Calculated properties

InGeIrO6 (space group P-31c) (at 600 K) was studied in r2SCAN meta-GGA, where its frequency below which heat is carried (50%) equals 69 cm-1 and its frequency below which heat is carried (90%) equals 158 cm-1.
SrCdB2O5 (space group C2/c, no. 15) (for T = 600 K) was studied in r2SCAN meta-GGA, where its frequency below which heat is carried (50%) equals 44 cm-1 and its frequency below which heat is carried (90%) equals 136 cm-1.